First-principles data

Compound & System & Functional & Remark & Result \\
\hline
polar Pca2₁ orthorhombic HfO2 & (011)-oriented film, -2% biaxial strain & r2SCAN+rVV10 & not checked against measurements & mean static relative permittivity at constant strain 19.9; κ along the surface normal of the film (static, fixed strain) 21.7; average high-frequency dielectric constant ε_∞ 4.75; ε_11^S (static, a = long axis) 17.5; clamped static relative permittivity along b 21.9; static dielectric tensor component ε_33 at fixed strain, with 3 along the polar axis c 20.4 \\
HfO2 in the tetragonal P42/nmc phase with 6.25% anion-site N substitution and compensating vacancies on 3.12% of the O sites & Hf32O58N4 supercell, cell shape and volume relaxed to zero stress & HSE06 & the same calculation in r2SCAN+rVV10 missed its lab check; the tetragonal cell is distorted, and is tetragonal only on average & mean static relative permittivity at constant strain 29.2; smallest principal component of the clamped static dielectric tensor 20.3; intermediate principal static dielectric constant (strain-clamped) 33.0; largest principal static ε_r at constant strain 34.4 \\
polar orthorhombic (Pca21) HfO2 with V on 6.25% of the cation sites and N on 3.12% of the anion sites & zero external stress, random alloy modelled by one Hf30V2O62N2 SQS & r2SCAN+rVV10 & - & mean static relative permittivity at constant strain 23.0; ε_11^S (static, a = long axis) 20.2; clamped static relative permittivity along b 24.3; static dielectric tensor component ε_33 at fixed strain, with 3 along the polar axis c 24.7 \\
t-phase ZrO2 (P42/nmc) with 6.25% La (cation-site basis) and 1.56% compensating O vacancies (O-site basis) & polar-phase (111) in-plane lattice, ε_∥ = +1%, this phase in its lowest-energy epitaxial orientation, single quasirandom Zr30La2O63 supercell & r2SCAN & the same calculation in r2SCAN+rVV10 missed its lab check; the tetragonal cell is distorted, and is tetragonal only on average & mean static relative permittivity at constant strain 40.8; clamped out-of-plane static dielectric constant, with the fourfold axis tilted about 55° from the normal 32.3; smallest principal component of the clamped static dielectric tensor 21.6; intermediate principal static dielectric constant (strain-clamped) 39.7; largest principal static ε_r at constant strain 61.2 \\
polar Pca2₁ phase of Hf0.5Zr0.5O2 with 6.25 cat.% Al and compensating vacancies on 1.56% of O sites & (111) epitaxial film, +1% biaxial strain, alloy modeled by one Hf15Zr15Al2O63 SQS & LDA & not checked against measurements & mean static relative permittivity at constant strain 25.6; κ along the surface normal of the film (static, fixed strain) 27.0; average high-frequency dielectric constant ε_∞ 5.21; ε_11^S (static, a = long axis) 20.8; clamped static relative permittivity along b 26.4; static dielectric tensor component ε_33 at fixed strain, with 3 along the polar axis c 29.7 \\
t-phase ZrO2 (P42/nmc) with 3.12% Ca (cation-site basis) and 1.56% compensating O vacancies (O-site basis) & polar-phase (111) in-plane lattice, ε_∥ = -1%, this phase in its lowest-energy epitaxial orientation, single quasirandom Zr31CaO63 supercell & r2SCAN & the same calculation in r2SCAN+rVV10 missed its lab check & mean static relative permittivity at constant strain 56.7; clamped out-of-plane static dielectric constant, with the fourfold axis tilted about 55° from the normal 73.3; smallest principal component of the clamped static dielectric tensor 19.7; intermediate principal static dielectric constant (strain-clamped) 52.8; largest principal static ε_r at constant strain 97.7 \\
KTaO3 perovskite & (001) film, -3% epitaxial strain, P4mm phase, pseudocubic a ≤ b, monodomain, at constant strain and T = 0 K & r2SCAN+rVV10 with PBEsol's Born charges and ε∞ & this method missed its lab check; functionals give different space groups; the soft mode is very sensitive to the pseudopotentials & average static dielectric constant 28.3; out-of-plane static κ 16.4; static κ along the a axis 34.2; static dielectric constant along b 34.2; static permittivity parallel to the c axis 16.4 \\
perovskite SrTiO3 with 1 Y for Ti and 1 interstitial H in 8 formula units & lowest arrangement found, stress-free, space group P1, pseudocubic axes a ≤ b ≤ c, single domain at 0 K and fixed strain & LDA & the same calculation in r2SCAN+rVV10 missed its lab check; the cell is polar, so this may be a frozen ferroelectric's response; omits the quantum motion that keeps real SrTiO3 non-polar & average static dielectric constant 63.3; static κ along the a axis 67.1; static dielectric constant along b 77.9; static permittivity parallel to the c axis 44.9 \\
superlattice of alternating rutile TiO2 and GeO2 layers in the (110) orientation & 1 and 3 cation planes in turn, stress-free, space group Pmm2, the ideal rutile cell's axes a ≤ b, single domain at 0 K and fixed strain & PBEsol & the same calculation in r2SCAN+rVV10 missed its lab check; functionals disagree on whether it's polar; the cell is polar, so this may be a frozen ferroelectric's response; undoped rutile TiO2 comes out much too soft & average static dielectric constant 34.3; static k value (out of plane) 20.8; static κ along the a axis 25.0; static dielectric constant along b 25.0; static permittivity parallel to the c axis 53.0 \\
monoclinic P21/c ZrO2 with uncompensated V_O on 3.12% of the O sites & sharing the in-plane lattice of the polar phase's (001) film at +2% biaxial strain, in the orientation where its own energy is lowest, Zr32O62 computational cell & r2SCAN+rVV10 & not checked against measurements & mean static relative permittivity at constant strain 19.9; out-of-plane static dielectric constant at constant strain, long and twofold axes lying in the film plane 22.6; average high-frequency dielectric constant ε_∞ 5.45; smallest principal component of the clamped static dielectric tensor 16.6; intermediate principal static dielectric constant (strain-clamped) 20.5; largest principal static ε_r at constant strain 22.6 \\
O-deficient, Mg-doped monoclinic Hf0.5Zr0.5O2 (P21/c), 6.25% of cation sites holding Mg and 3.12% of O sites empty for charge neutrality & zero external stress, random alloy modelled by one Hf15Zr15Mg2O62 SQS & PBEsol & - & mean static relative permittivity at constant strain 18.5; smallest principal component of the clamped static dielectric tensor 16.0; intermediate principal static dielectric constant (strain-clamped) 19.3; largest principal static ε_r at constant strain 20.3 \\
polar orthorhombic (Pca21) HfO2 with Sr on 6.25% of the cation sites and compensating vacancies on 3.12% of the O sites & stress-free, one quasi-random Hf30Sr2O62 cell & PBEsol & - & mean static relative permittivity at constant strain 22.5; ε_11^S (static, a = long axis) 20.7; clamped static relative permittivity along b 23.3; static dielectric tensor component ε_33 at fixed strain, with 3 along the polar axis c 23.5 \\
SrHfO3 perovskite with 2 Nb on Hf sites and 1 strontium vacancy per 8 f.u. & most favorable arrangement found, cell and ions relaxed, space group P1, pseudo-cubic axes with a ≤ b ≤ c, monodomain fixed-strain response at 0 K & PBEsol & the same calculation in r2SCAN+rVV10 missed its lab check; the cell is polar, so this may be a frozen ferroelectric's response & average static dielectric constant 45.5; static κ along the a axis 45.9; static dielectric constant along b 47.1; static permittivity parallel to the c axis 43.5 \\
rutile TiO2 & (100) film strained 50% of the way to the lattice of SnO2, space group Pnn2, the ideal rutile cell's axes, single domain at 0 K and fixed strain & PBEsol & the same calculation in r2SCAN+rVV10 missed its lab check; the cell is polar, so this may be a frozen ferroelectric's response; undoped rutile TiO2 comes out much too soft & average static dielectric constant 82.3; out-of-plane static κ 81.8; static κ along the a axis 81.8; static dielectric constant along b 109; static permittivity parallel to the c axis 56.4 \\
superlattice of alternating rutile TiO2 and ZrO2 layers in the (110) orientation & 2/1 cation-layer stacking, stress-free P-1 structure, ideal rutile axes, a ≤ b, monodomain, clamped-cell response at 0 K & LDA & the same calculation in r2SCAN+rVV10 missed its lab check; the rutile cell can't hold a distortion that may lower it; undoped rutile TiO2 comes out much too soft & average static dielectric constant 80.6; static k value (out of plane) 79.1; static κ along the a axis 54.7; static dielectric constant along b 62.1; static permittivity parallel to the c axis 125 \\
tetragonal (P42/nmc) ZrO2 with Sr on 3.12% of the cation sites and compensating vacancies on 1.56% of the O sites & clamped to the polar phase's (001) plane at +1% biaxial strain, in its own lowest orientation, one quasi-random Zr31SrO63 cell & PBEsol & the same calculation in r2SCAN+rVV10 missed its lab check; the tetragonal cell is distorted, and is tetragonal only on average; linear only in small fields; functionals disagree widely & mean static relative permittivity at constant strain 99.3; zero-frequency out-of-plane permittivity, strain-clamped, with in-plane fourfold axis 48.5; smallest principal component of the clamped static dielectric tensor 21.0; intermediate principal static dielectric constant (strain-clamped) 47.9; largest principal static ε_r at constant strain 229.1 \\
tetragonal (P42/nmc) ZrO2 with Y on 12.5% of the cation sites and compensating vacancies on 3.12% of the O sites, with the dopants clustered on neighbouring sites & Zr28Y4O62 supercell, cell shape and volume relaxed to zero stress & r2SCAN & the same calculation in r2SCAN+rVV10 missed its lab check & mean static relative permittivity at constant strain 54.9; smallest principal component of the clamped static dielectric tensor 21.2; intermediate principal static dielectric constant (strain-clamped) 61.9; largest principal static ε_r at constant strain 81.5 \\
tetragonal (P42/nmc) ZrO2 with Ce on 6.25% of the cation sites & clamped to the polar phase's (001) plane at 0% biaxial strain, in its own lowest orientation, one quasi-random Zr30Ce2O64 cell & r2SCAN & the same calculation in r2SCAN+rVV10 missed its lab check & mean static relative permittivity at constant strain 59.5; zero-frequency out-of-plane permittivity, strain-clamped, with in-plane fourfold axis 79.9; smallest principal component of the clamped static dielectric tensor 18.9; intermediate principal static dielectric constant (strain-clamped) 79.4; largest principal static ε_r at constant strain 80.0 \\
polar orthorhombic (Pca21) Hf0.5Zr0.5O2 with S on 3.12% of the anion sites & zero external stress, random alloy modelled by one Hf16Zr16O62S2 SQS & HSE06 & - & mean static relative permittivity at constant strain 23.7; ε_11^S (static, a = long axis) 21.0; clamped static relative permittivity along b 25.1; static dielectric tensor component ε_33 at fixed strain, with 3 along the polar axis c 24.9 \\
monoclinic (P21/c) Hf0.5Zr0.5O2 with C on 6.25% of the cation sites & stress-free, one quasi-random Hf15Zr15C2O64 cell & PBEsol & - & mean static relative permittivity at constant strain 18.2; smallest principal component of the clamped static dielectric tensor 15.9; intermediate principal static dielectric constant (strain-clamped) 18.9; largest principal static ε_r at constant strain 19.7 \\
dual cation-doped m-HfO2 (P21/c) with Gd on 12.5% and Ti on 6.25% of cation sites and charge-compensating vacancies on 3.12% of O sites & zero external stress, random alloy modelled by one Hf26Gd4Ti2O62 SQS & r2SCAN+rVV10 & - & mean static relative permittivity at constant strain 18.6; smallest principal component of the clamped static dielectric tensor 15.0; intermediate principal static dielectric constant (strain-clamped) 19.1; largest principal static ε_r at constant strain 21.6 \\
tetragonal (P42/nmc) ZrO2 with uncompensated O vacancies on 1.56% of the O sites & sharing the in-plane lattice of the polar phase's (111) film at 0% biaxial strain, in the orientation where its own energy is lowest, Zr32O63 computational cell & r2SCAN+rVV10 & this method missed its lab check & mean static relative permittivity at constant strain 48.9; clamped out-of-plane static dielectric constant, with the fourfold axis tilted about 55° from the normal 49.9; smallest principal component of the clamped static dielectric tensor 18.3; intermediate principal static dielectric constant (strain-clamped) 61.3; largest principal static ε_r at constant strain 67.0 \\
O-deficient, Ca-doped monoclinic Hf0.25Zr0.75O2 (P21/c), 3.12% of cation sites holding Ca and 1.56% of O sites empty for charge neutrality & zero external stress, random alloy modelled by one Zr24Hf7CaO63 SQS & r2SCAN+rVV10 & - & mean static relative permittivity at constant strain 18.9; smallest principal component of the clamped static dielectric tensor 15.7; intermediate principal static dielectric constant (strain-clamped) 19.9; largest principal static ε_r at constant strain 21.3 \\
tetragonal (P42/nmc) Hf0.5Zr0.5O2 with La on 3.12% of the cation sites and F on 1.56% of the anion sites & stress-free, one quasi-random Zr16Hf15LaO63F cell & r2SCAN & the same calculation in r2SCAN+rVV10 missed its lab check; functionals disagree widely & mean static relative permittivity at constant strain 70.8; smallest principal component of the clamped static dielectric tensor 18.7; intermediate principal static dielectric constant (strain-clamped) 86.6; largest principal static ε_r at constant strain 107.2 \\